At the DFT-r2SCAN level, the (10-10) face of IrRh<sub>2</sub>NiAl<sub>4</sub> in R-3m, No. 166 (film thickness 3.6 Å) shows an E<sub>vac</sub> − E<sub>F</sub> of 4.50 eV. At the DFT (LDA) level, the (010) face of AgAuS<sub>2</sub> in C2/m, No. 12 (film thickness 7.2 Å) shows an E<sub>vac</sub> − E<sub>F</sub> of 4.69 eV. According to DFT-PBEsol, the (001) face of Y<sub>2</sub>Pt in Pnma, No. 62 (film thickness 4.4 Å) has an E<sub>vac</sub> − E<sub>F</sub> of 2.63 eV. According to DFT-PBEsol, a (100) film of Fe10Si (about 10 Å thick, with Ru for the outermost Fe) has an E<sub>vac</sub> − E<sub>F</sub> of 4.37 eV. At the DFT-HSE06 level, the (110) surface of Rh3NiGa2 in P4/mmm (6.3 Å film) shows an E<sub>vac</sub> − E<sub>F</sub> of 4.63 eV. According to vdW-DF3-opt2, the (11-20) surface of PdGaO2 in R-3m (4.4 Å film) has an E<sub>vac</sub> − E<sub>F</sub> of 4.72 eV. At the optB88-vdW level, the (101) face of Hf<sub>5</sub>AlPb<sub>2</sub> in I4/mcm, No. 140 (film thickness 12.3 Å) shows an E<sub>vac</sub> − E<sub>F</sub> of 3.95 eV. According to DFT-r2SCAN, the (100) face of Au<sub>4</sub>Cu<sub>4</sub>In in I4/m, No. 87 (film thickness 4.0 Å) (remark: doubtful) has an E<sub>vac</sub> − E<sub>F</sub> of 4.90 eV.